| Compound | Space group | Functional | Mean atomic volume [Å³/atom] |
|---|---|---|---|
| Na7Cu2Cl11 | P-1 | r2SCAN meta-GGA | 24.0 |